First-principles data

crystal  space group  method  result
Ca₃Ag₂Ge  P-3m1  DFT-r2SCAN  shortest Ca–Ge bond length 3.08 angstrom; shortest Ca–Ag bond length 3.10 angstrom
Ba₃SnNb₂O₉  P-3m1  DFT-r2SCAN  shortest Nb–O bond length 1.90 angstrom; shortest Sn–O bond length 2.38 angstrom; shortest Ba–O bond length 2.88 angstrom
BaSb2P  C2/m  r²SCAN+rVV10  first-neighbor distance r(P–P) 2.20 angstrom; shortest Sb–P bond length 2.54 angstrom; shortest Ba–P bond length 3.43 angstrom
EuAuGe  Imm2  DFT-r2SCAN  shortest Au–Ge bond length 2.66 angstrom; shortest Eu–Ge bond length 3.12 angstrom; shortest Eu–Au bond length 3.14 angstrom
NaPdF₄  P2₁/c  DFT-r2SCAN  shortest Pd–F bond length 1.93 angstrom; shortest Na–F bond length 2.24 angstrom
Sc₂Pd₃In₂  R-3m  DFT-r2SCAN  shortest Pd–In bond length 2.71 angstrom; shortest Sc–Pd bond length 2.72 angstrom
Li₃Ho₂ErSe₆  C2/m  DFT-r2SCAN  shortest Er–Se bond length 2.83 angstrom; shortest Li–Se bond length 2.83 angstrom; shortest Ho–Se bond length 2.84 angstrom
NaCd2Cl5  Cmcm  r²SCAN+rVV10  shortest Cd–Cl bond length 2.54 angstrom; shortest Na–Cl bond length 2.70 angstrom
Sc6GaAl  Pm-3  DFT-r2SCAN  first-neighbor distance r(Sc–Sc) 2.76 angstrom; shortest Sc–Ga bond length 3.10 angstrom; shortest Sc–Al bond length 3.11 angstrom
AcSiI  P-3m1  r²SCAN+rVV10  first-neighbor distance r(Si–Si) 2.51 angstrom; shortest Ac–Si bond length 3.25 angstrom; shortest Ac–I bond length 3.37 angstrom
BaCa₄Cu₂N₄  P4/ncc  DFT-r2SCAN  shortest Cu–N bond length 1.85 angstrom; shortest Ca–N bond length 2.38 angstrom; shortest Ba–N bond length 2.90 angstrom
Ti₃FePd₁₂  P-6m2  DFT-r2SCAN  first-neighbor distance r(Pd–Pd) 2.74 angstrom; shortest Ti–Pd bond length 2.74 angstrom; shortest Fe–Pd bond length 2.75 angstrom
Ca₅Sn₂Sb₆  Pbam  r²SCAN+rVV10  shortest Sn–Sb bond length 2.82 angstrom; shortest Ca–Sb bond length 3.14 angstrom
Fe₁₅Ge  Cmmm  DFT-r2SCAN  first-neighbor distance r(Fe–Fe) 2.45 angstrom; shortest Fe–Ge bond length 2.49 angstrom
Cs₂CoVS₄  Fddd  r²SCAN+rVV10  shortest V–S bond length 2.19 angstrom; shortest Co–S bond length 2.23 angstrom; shortest Cs–S bond length 3.52 angstrom
HfPd₄Au₃  I4/mmm  DFT-r2SCAN  shortest Hf–Pd bond length 2.79 angstrom; shortest Pd–Au bond length 2.79 angstrom
MgPdIn4  Cmcm  DFT-r2SCAN  shortest Pd–In bond length 2.78 angstrom; shortest Mg–Pd bond length 2.82 angstrom; first-neighbor distance r(In–In) 2.89 angstrom
SrFe₂Ga₃  Cmcm  DFT-r2SCAN  shortest Fe–Ga bond length 2.49 angstrom; shortest Sr–Ga bond length 3.21 angstrom
La₂Ni₃GaSi₄  P-4m2  DFT-r2SCAN  shortest Ni–Si bond length 2.35 angstrom; shortest Ga–Si bond length 2.48 angstrom; shortest La–Si bond length 3.12 angstrom
RhPt  Pmmn  DFT-r2SCAN  shortest Rh–Pt bond length 2.69 angstrom
Fr₂GaF₅  P4/mmm  DFT-r2SCAN  shortest Ga–F bond length 1.87 angstrom; shortest Fr–F bond length 3.16 angstrom
Sc3PtAu2In3  P-62m  DFT-r2SCAN  shortest Pt–In bond length 2.73 angstrom; shortest Au–In bond length 2.81 angstrom; shortest Sc–Au bond length 2.96 angstrom
Y₆RuSn₂  P-62m  DFT-r2SCAN  shortest Y–Ru bond length 2.91 angstrom; shortest Y–Sn bond length 3.17 angstrom
Hf₅Al₃C  P6₃/mcm  DFT-r2SCAN  shortest Hf–C bond length 2.31 angstrom; first-neighbor distance r(Hf–Hf) 2.84 angstrom; shortest Hf–Al bond length 2.85 angstrom
C₇H₈S  P2₁/c  r²SCAN+rVV10  shortest C–H bond length 1.08 angstrom; shortest H–S bond length 1.35 angstrom; first-neighbor distance r(C–C) 1.39 angstrom
CsScV₂S₇  C2  r²SCAN+rVV10  shortest V–S bond length 2.10 angstrom; shortest Sc–S bond length 2.57 angstrom; shortest Cs–S bond length 3.46 angstrom
HfZr₄Zn₃  P4/mmm  DFT-r2SCAN  shortest Zr–Zn bond length 2.87 angstrom; shortest Hf–Zr bond length 3.14 angstrom
Na2Ba3Cr4F20  P21/c  r²SCAN+U  shortest Cr–F bond length 1.89 angstrom; shortest Na–F bond length 2.22 angstrom; shortest Ba–F bond length 2.64 angstrom
BaPuBr6  R-3  r²SCAN+U  shortest Pu–Br bond length 2.77 angstrom; shortest Ba–Br bond length 3.25 angstrom
Nb₂WRh  P4/mmm  DFT-r2SCAN  shortest Nb–W bond length 2.76 angstrom; shortest Nb–Rh bond length 2.79 angstrom
Ni₄CoO₈  C2/m  r²SCAN+U  shortest Ni–O bond length 1.86 angstrom; shortest Co–O bond length 1.88 angstrom
Ti5Rh  Cmmm  DFT-r2SCAN  shortest Ti–Rh bond length 2.72 angstrom; first-neighbor distance r(Ti–Ti) 2.74 angstrom